Calculated properties

PBEsol on HSE06 geometries run on orthorhombic Hf₀.₅Zr₀.₅O₂(100)/amorphous SiO₂ stack, O vacancy (charge 0; 5.7 Å into the amorphous SiO2 from the interface; nearest its centre are Si at 1.4 Å, Si at 1.4 Å and O at 2.3 Å) in a stack (remark: atoms' shifts narrowly missed their lab check; one small model of the interface; the alloy is an ordered stand-in) finished: initial-state ΔBE(Si 2p) due to the defect (avg. of 2 atoms, 1.4 Å from defect center) = -0.31 eV, defect-induced initial-state O 1s binding-energy shift for one atom 2.3 Å from the defect center (lower-valued of 2 site types at that distance) = -0.07 eV, defect-induced O 1s BE shift without final-state effects (one atom 2.3 Å from the defect center, higher signed value of the 2 site types there) = 0.04 eV, initial-state ΔBE(O 1s) due to the defect (avg. of 2 atoms, 2.5 Å from defect center) = -0.07 eV, initial-state shift in the 1s binding energy of one oxygen atom caused by the defect centered 2.6 Å away = -0.18 eV, defect-induced initial-state O 1s binding-energy shift for one atom 2.7 Å from the defect center (lower-valued of 2 site types at that distance) = -0.09 eV
DFT-r2SCAN run on Sb interstitial in a-Ta₇₅Si₂₅, relaxed from the largest voids, mean over sites (remark: not checked against measurements; a learned potential made the glass) finished: dissolution energy relative to bulk Sb = 2.06 eV
ωB97X-D3(BJ) run on TS of the protolysis WBr₄I(g) + HI(g) → WBr₃I₂(g) + HBr(g), doublet path finished: r(H–Br) for the bond being formed = 1.74 angstrom, forming-bond H-Br Mayer BO = 0.40
HSE06 on r2SCAN geometries run on hexagonal SiC (4H, P6₃mc) containing 7.6×10²⁰ O atoms/cm³ in place of 1.56% of the Si atoms, periodic array of neutral dopants, site beside 4 C (hexagonal), at the undoped r2SCAN lattice, site symmetry m, no spin-orbit coupling (remark: not checked against measurements) finished: calculated undoped host band gap = 3.136 eV
r2SCAN+rVV10 run on (0001)-oriented β-Si₃N₄ with 6.0 NH₂ and 6.0 NH surface species per nm², band of the rock of NH2 bonded to Si (the higher in wavenumber of 2 such; 4 modes per cell) at the reacting site after the step N-MoF5* + N2H4 → N-MoF4(NHNH2)* + HF (earlier: MoF6 binds at N-H and loses F as HF; one surface proton had also moved), 1.5 nm² cell (remark: not checked against measurements; the product may have lower forms) finished: infrared intensity per cell for polarization perpendicular to the surface = 27 km/mol
r2SCAN+rVV10 + harmonic transition-state theory on rescaled rev-vdW-DF2 geometries and vibrations run on inward migration of fluorine at the stepped (211) surface of rhodium, 1.4 F atoms/nm², from its most stable site on the surface to that up to 2.15 Å deep (remark: not checked against measurements; the slab may have a lower magnetic state; the saddle leads to a state with a displaced host atom) finished: log₁₀ k (T = 200 °C, k in s⁻¹) = -33.1, log₁₀ k (T = 300 °C, k in s⁻¹) = -25.2, log₁₀ k (T = 400 °C, k in s⁻¹) = -19.6
r2SCAN+rVV10 + transition-state theory with a kT/h prefactor run on a Si dangling bond (backed by one Ge, one O and one Si) near the interface of HfO2/SiO2 on Si0.5Ge0.5(001) strained to Si, 0.4 Å into the Si0.5Ge0.5 from interface 4, the lower (001) face of Si0.5Ge0.5 against SiO2, total charge 0, reaction: among the atoms of Si• + HF, a step that breaks Hf-F and forms Si-F (remark: one path at one site in one model; a more direct path may be much lower; the products have a lower arrangement; not checked against measurements) finished: reverse rate per second, log10, at T = 125 °C = 2.8, reverse rate per second, log10, at T = 400 °C = 7.2
HSE06-D3(BJ)//r2SCAN+rVV10 run on Ge(111), with one H on each top Ge atom, etch step (*Ge)3GeBr + Br(g) → (*Ge)2GeBr2 + *Ge• (Br• breaking the Ge-Ge back bond), 1.25 nm² cell (remark: this method missed its lab check on barriers; a barrierless path may exist; its electronic state is in doubt; semilocal DFT tends to lower or remove radicals' barriers; the products lie above the transition state; the saddle covers only part of the step; the saddle may be that of another motion) finished: barrier height measured from the initial state of the reaction path = 0.15 eV, largest cumulative energy rise between any state and a later one on the reaction pathway = 0.17 eV